Calculated properties

Sr3Be2O5 [P21/c, monoclinic]
functional: HSE06
formation energy: -2.81 eV per atom

Fe3TiO6 [P-1, triclinic]
functional: r2SCAN+U
density: 4.75 g/cm³
energy above competing phases: 75 meV/atom

MnSiF6 [P63/m]
functional: r2SCAN+U
magnetic moment: 0.00 μB per atom

CoMnO3(OH) [Pc]
functional: r2SCAN+U
volume: 7.9 Å³ per atom

manganese(II) orthogermanate [Cmcm, orthorhombic]
functional: r2SCAN+U
magnetic moment: 0.00 μB per atom

LiMnTiO4 [Imma, orthorhombic]
functional: r2SCAN
largest atomic moment: 3.24 μB
magnetisation: 0.00 T
lead of parallel spins over the best other order: -72 meV per magnetic atom

Na2RuSbO6 [R-3]
functional: HSE06
volume: 12.7 Å³ per atom

CoBrF [I212121]
functional: r2SCAN+U
volume: 26.2 Å³ per atom

Co2NBr [C2, monoclinic]
functional: r2SCAN+rVV10
largest atomic moment: 1.91 μB
magnetisation: 0.00 T
size of the spin polarisation at Fermi level: 0.0 %
lead of parallel spins over the best other order: -179 meV per magnetic atom

CsCuAl2S4 [Pma2, orthorhombic]
functional: HSE06
magnetic moment: 0.00 μB per atom

tetragonal gadolinium orthoniobate
functional: r2SCAN+rVV10
magnetic moment: 0.00 μB per atom

Na4HgAs2 [R-3m, rhombohedral]
functional: G0W0@r2SCAN, before the exciton
computed band gap by G0W0, before the exciton: 1.71 eV

RbMoRe2As3 [Immm, orthorhombic]
functional: r2SCAN+rVV10
magnetic moment: 0.00 μB per atom

Re4CoAl3 [P4/mmm, tetragonal]
functional: r2SCAN
density: 13.52 g/cm³
energy above competing phases: 15 meV/atom
cohesive energy: 6.06 eV/atom
states at Fermi level: 0.45 per eV per atom

Li3NiCoO5 [P-1, triclinic]
functional: r2SCAN+U
computed least direct gap: 1.09 eV

MgCrSiO4 [Imma, orthorhombic]
functional: r2SCAN+rVV10
formation energy: -2.67 eV per atom

Sr2ZnO2Cl2 [I4/mmm, tetragonal]
functional: r2SCAN, quasi-harmonic to first order
mean linear thermal expansion at 300 K by r2SCAN: 19.4 10⁻⁶/K
mean Grüneisen parameter at 300 K by r2SCAN: 1.54
thermal pressure coefficient at 300 K by r2SCAN: 3.19 MPa/K
thermal expansion along a at 300 K by r2SCAN: 14.5 10⁻⁶/K
thermal expansion along b at 300 K by r2SCAN: 14.5 10⁻⁶/K
thermal expansion along c at 300 K by r2SCAN: 29.3 10⁻⁶/K

Mg3CrSe4 [Pm-3m, cubic]
functional: r2SCAN
largest atomic moment: 3.72 μB
magnetisation: 0.29 T
size of the spin polarisation at Fermi level: 100 %
lead of parallel spins over the best other order: 100 meV per magnetic atom

Y2ScAs2 [P4/mbm, tetragonal]
functional: r2SCAN
largest atomic moment: 0.21 μB
magnetisation: 0.08 T
size of the spin polarisation at Fermi level: 45 %

Li5HgTl [R3m, rhombohedral]
functional: r2SCAN
volume: 17.9 Å³ per atom

Ta4TeBr [P4mm, tetragonal]
functional: r2SCAN+rVV10
largest atomic moment: 0.36 μB
magnetisation: 0.00 T
size of the spin polarisation at Fermi level: 0.0 %
lead of parallel spins over the best other order: -9 meV per magnetic atom

double perovskite Sr2LaBiO6
functional: PBE
density: 6.31 g/cm³
cohesive energy: 5.24 eV/atom

TcCoSi [Pnma, orthorhombic]
functional: r2SCAN
formation energy: -0.41 eV per atom

SbSeBr [Pnma]
functional: HSE06
computed least direct gap: 2.16 eV